PBEsol run on V2Fe [I4/mmm] finished: polycrystalline longitudinal sound velocity = 6.838 km s⁻¹, shear sound speed (polycrystalline) = 3.408 km s⁻¹, Debye temperature from elastic constants = 499.6 K
PET-OMAD-S (machine-learned potential) run on Hf6WSi [#200] finished: polycrystalline longitudinal sound velocity = 3.628 km s⁻¹, shear sound speed (polycrystalline) = 1.815 km s⁻¹, Debye temperature from elastic constants = 225.4 K
r2SCAN run on MnCd2 [#123] (remark: not the ground state) finished: polycrystalline longitudinal sound velocity = 3.620 km s⁻¹, shear sound speed (polycrystalline) = 1.984 km s⁻¹, Debye temperature from elastic constants = 232.9 K
PBEsol run on RbKNaSb [P63mc] finished: polycrystalline longitudinal sound velocity = 3.011 km s⁻¹, shear sound speed (polycrystalline) = 1.762 km s⁻¹, Debye temperature from elastic constants = 172.2 K
PBEsol run on InGaB2N4 [P3m1] finished: polycrystalline longitudinal sound velocity = 7.265 km s⁻¹, shear sound speed (polycrystalline) = 3.421 km s⁻¹, Debye temperature from elastic constants = 543.1 K
EAM (force field) run on TiTaWCo [#216] finished: polycrystalline longitudinal sound velocity = 4.397 km s⁻¹, shear sound speed (polycrystalline) = 2.029 km s⁻¹, Debye temperature from elastic constants = 270.6 K
PBEsol run on InAlB2N4 [#156] finished: polycrystalline longitudinal sound velocity = 8.157 km s⁻¹, shear sound speed (polycrystalline) = 4.082 km s⁻¹, Debye temperature from elastic constants = 650.6 K
MACE-MPA-0 (machine-learned potential) run on HfPdMnGa [#216] finished: polycrystalline longitudinal sound velocity = 3.645 km s⁻¹, shear sound speed (polycrystalline) = 1.465 km s⁻¹, Debye temperature from elastic constants = 197.1 K
PET-MAD-S 1.6 (machine-learned potential) run on Hf3Sn [#223] finished: polycrystalline longitudinal sound velocity = 3.535 km s⁻¹, shear sound speed (polycrystalline) = 1.807 km s⁻¹, Debye temperature from elastic constants = 216.4 K
PBEsol run on Pd2CoIn [P4/mmm] finished: polycrystalline longitudinal sound velocity = 4.735 km s⁻¹, shear sound speed (polycrystalline) = 2.307 km s⁻¹, Debye temperature from elastic constants = 314.1 K
PBEsol run on PbMn2Cl6 [#162] finished: polycrystalline longitudinal sound velocity = 3.828 km s⁻¹, shear sound speed (polycrystalline) = 1.872 km s⁻¹, Debye temperature from elastic constants = 214.9 K
PET-OMat-S (machine-learned potential) run on WGa12 [#204] finished: polycrystalline longitudinal sound velocity = 3.371 km s⁻¹, shear sound speed (polycrystalline) = 1.821 km s⁻¹, Debye temperature from elastic constants = 232.1 K
PET-OMAD-S (machine-learned potential) run on TiBi [P213], on the lattice of ZrBi finished: polycrystalline longitudinal sound velocity = 2.865 km s⁻¹, shear sound speed (polycrystalline) = 1.309 km s⁻¹, Debye temperature from elastic constants = 152.8 K
PBEsol run on monoclinic wolframite-type CuWO4 [P2/c] (remark: not the ground state) finished: polycrystalline longitudinal sound velocity = 4.637 km s⁻¹, shear sound speed (polycrystalline) = 2.270 km s⁻¹, Debye temperature from elastic constants = 344.5 K
SOGGA run on Pb7SnSe8 [#225] finished: polycrystalline longitudinal sound velocity = 3.400 km s⁻¹, shear sound speed (polycrystalline) = 1.907 km s⁻¹, Debye temperature from elastic constants = 208.7 K
rigid-ion Morse (force field) run on Ba6TiO8 [#225] finished: polycrystalline longitudinal sound velocity = 4.427 km s⁻¹, shear sound speed (polycrystalline) = 2.525 km s⁻¹, Debye temperature from elastic constants = 305.1 K